Relaxed structures from a DFT study of the gas-phase ligand exchange RuCl2(CO)3 + Zn(C2H5)2 → Ru(C2H5)Cl(CO)3 + Zn(C2H5)Cl

They can include metastable forms and fragments. Learned potentials proposed many of the starting structures.

A free molecule (5 C, 1 Cl, 5 H, 3 O and 1 Ru atoms, singlet), relaxed in ωB97X-D3(BJ):
15
pbc="F F F"
Ru 0 0.542 0.262
C 0.698 -1.288 -0.454
H 1.066 -1.33 -1.485
H 1.371 -1.778 0.257
C -0.748 -1.609 -0.275
H -1.295 -1.861 -1.194
H -1.395 -0.679 0.107
H -0.965 -2.306 0.545
C -0.232 1.183 -1.502
O -0.351 1.56 -2.572
C -1.112 1.94 1.15
O -1.734 2.717 1.691
C 1.674 1.398 0.447
O 2.701 1.868 0.572
Cl 0.322 -0.355 2.451

The products' complex (7 C, 2 Cl, 10 H, 3 O, 1 Ru and 1 Zn atoms, singlet), relaxed in ωB97X-D3(BJ):
24
pbc="F F F"
Ru 1.727 0.101 -0.93
C 3.731 0.297 -0.753
O 4.852 0.405 -0.65
C 1.567 1.059 -2.534
O 1.451 1.654 -3.498
C 1.759 -1.556 -1.807
O 1.761 -2.572 -2.321
Cl 1.501 2.186 0.361
Cl 1.741 -1.035 1.25
Zn 0.307 0.745 1.722
C -0.41 -0.057 -0.915
H -0.666 -0.785 -0.123
H -0.794 0.928 -0.593
C -1.151 -0.462 -2.192
H -0.983 0.249 -3.016
H -0.85 -1.46 -2.55
H -2.241 -0.5 -2.021
C -1.273 0.835 2.877
H -1.87 1.719 2.594
H -0.94 1.015 3.914
C -2.132 -0.436 2.811
H -3.011 -0.38 3.478
H -2.514 -0.62 1.792
H -1.56 -1.332 3.104

The reactants' complex (7 C, 2 Cl, 10 H, 3 O, 1 Ru and 1 Zn atoms, singlet), relaxed in ωB97X-D3(BJ):
24
pbc="F F F"
Ru 2.069 -0.348 -0.552
C 3.564 -0.51 0.573
O 4.44 -0.642 1.277
C 2.268 1.562 -0.751
O 2.398 2.684 -0.839
C 3.06 -0.832 -2.123
O 3.64 -1.147 -3.044
Cl 0.742 0.103 1.364
Cl 1.709 -2.658 -0.268
Zn -1.635 0.674 0.385
C -2.78 0.447 1.96
H -3.84 0.548 1.664
H -2.586 1.296 2.641
C -2.571 -0.875 2.715
H -2.804 -1.749 2.083
H -1.525 -0.995 3.044
H -3.207 -0.95 3.615
C -0.948 1.099 -1.429
H -0.362 2.03 -1.33
H -1.783 1.35 -2.105
C -0.108 0.013 -2.092
H 0.389 -0.696 -1.353
H 0.599 0.357 -2.863
H -0.73 -0.761 -2.572
